Calculations on TeO2 on GeS with r2SCAN+rVV10 yield an E_b of 16.8 meV Å⁻², an interface spacing of 2.99 angstrom and a dipole-induced potential step at the interface of -0.0853 eV. With r2SCAN+rVV10, we obtain for the In2Se3-oct/platinum diselenide vdW heterojunction an E_b of 14.0 meV Å⁻², an interface spacing of 3.44 angstrom and a dipole-induced potential step at the interface of 0.0973 eV. Calculations on PtSeS on MoTe2 with r2SCAN+rVV10 yield an E_b of 16.3 meV Å⁻², an interface spacing of 3.56 angstrom and a dipole-induced potential step at the interface of 0.261 eV. Calculations on the molybdenum diselenide/PtSTe vdW heterojunction with r2SCAN+rVV10 yield an E_b of 16.0 meV Å⁻², an interface spacing of 3.70 angstrom and a dipole-induced potential step at the interface of 0.0708 eV. Calculations on the bismuth tellurochloride/titanium nitride bromide vdW heterojunction with r2SCAN+rVV10 yield an E_b of 9.41 meV Å⁻², an interface spacing of 3.35 angstrom and a dipole-induced potential step at the interface of 0.00440 eV. Calculations on PdS2 on MoSTe with r2SCAN+rVV10 yield an E_b of 16.9 meV Å⁻², an interface spacing of 3.49 angstrom and a dipole-induced potential step at the interface of 0.0732 eV. With r2SCAN+rVV10, we obtain for the In2Se3-oct/tin disulfide vdW heterojunction an E_b of 12.2 meV Å⁻², an interface spacing of 3.46 angstrom and a dipole-induced potential step at the interface of 0.0341 eV. Calculations on the tin diselenide/SiH vdW heterojunction with r2SCAN+rVV10 (remark: unreliable, as it has next to no gap) yield an E_b of 8.21 meV Å⁻², an interface spacing of 2.71 angstrom and a dipole-induced potential step at the interface of 0.0860 eV. With r2SCAN+rVV10, we obtain for the magnesium thioaluminate/hafnium nitride chloride vdW heterojunction an E_b of 12.8 meV Å⁻², an interface spacing of 3.46 angstrom and a dipole-induced potential step at the interface of 0.0242 eV. Calculations on WSSe on HfSe2 with r2SCAN+rVV10 yield an E_b of 15.8 meV Å⁻², an interface spacing of 3.51 angstrom and a dipole-induced potential step at the interface of -0.0697 eV. Calculations on the SiH/platinum dioxide vdW heterojunction with r2SCAN+rVV10 (remark: unreliable, as it has next to no gap) yield an E_b of 10.2 meV Å⁻², an interface spacing of 2.29 angstrom and a dipole-induced potential step at the interface of -0.314 eV. With r2SCAN+rVV10, we obtain for the zirconium nitride chloride/germanium monosulfide vdW heterojunction an E_b of 13.8 meV Å⁻², an interface spacing of 3.31 angstrom and a dipole-induced potential step at the interface of -0.112 eV. Calculations on BiTeBr on MoSi2N4 with r2SCAN+rVV10 yield an E_b of 13.8 meV Å⁻², an interface spacing of 3.34 angstrom and a dipole-induced potential step at the interface of 0.0637 eV. With r2SCAN+rVV10, we obtain for the tungsten disulfide/molybdenum diselenide vdW heterojunction an E_b of 17.5 meV Å⁻², an interface spacing of 3.50 angstrom and a dipole-induced potential step at the interface of 0.0104 eV. With r2SCAN+rVV10, we obtain for the WSTe/zirconium disulfide vdW heterojunction (remark: unreliable, as it has next to no gap) an E_b of 16.9 meV Å⁻², an interface spacing of 3.58 angstrom and a dipole-induced potential step at the interface of -0.683 eV. Calculations on the indium monoselenide/lead iodide vdW heterojunction with r2SCAN+rVV10 yield an E_b of 9.50 meV Å⁻², an interface spacing of 3.64 angstrom and a dipole-induced potential step at the interface of 0.0618 eV. With r2SCAN+rVV10, we obtain for the tungsten ditelluride/MoSSe vdW heterojunction an E_b of 17.5 meV Å⁻², an interface spacing of 3.74 angstrom and a dipole-induced potential step at the interface of -0.0363 eV. With r2SCAN+rVV10, we obtain for the bismuth telluroiodide/magnesium thioaluminate vdW heterojunction an E_b of 11.0 meV Å⁻², an interface spacing of 3.62 angstrom and a dipole-induced potential step at the interface of 0.0445 eV. With r2SCAN+rVV10, we obtain for the PtSTe/PtTeS vdW heterojunction (remark: unreliable, as it has next to no gap) an E_b of 17.1 meV Å⁻², an interface spacing of 3.41 angstrom and a dipole-induced potential step at the interface of -0.660 eV. Calculations on the molybdenum disulfide/hafnium diselenide vdW heterojunction with r2SCAN+rVV10 yield an E_b of 15.7 meV Å⁻², an interface spacing of 3.36 angstrom and a dipole-induced potential step at the interface of -0.00237 eV. With r2SCAN+rVV10, we obtain for the cadmium iodide/bismuth tellurobromide vdW heterojunction an E_b of 9.12 meV Å⁻², an interface spacing of 3.61 angstrom and a dipole-induced potential step at the interface of -0.0118 eV. Calculations on PdS2 on HfSe2 with r2SCAN+rVV10 yield an E_b of 14.8 meV Å⁻², an interface spacing of 3.26 angstrom and a dipole-induced potential step at the interface of -0.0529 eV. Calculations on ZrS2 on PdSe2 with r2SCAN+rVV10 yield an E_b of 14.1 meV Å⁻², an interface spacing of 3.21 angstrom and a dipole-induced potential step at the interface of 0.142 eV. With r2SCAN+rVV10, we obtain for the titanium nitride bromide/platinum diselenide vdW heterojunction an E_b of 12.0 meV Å⁻², an interface spacing of 3.48 angstrom and a dipole-induced potential step at the interface of -0.0623 eV.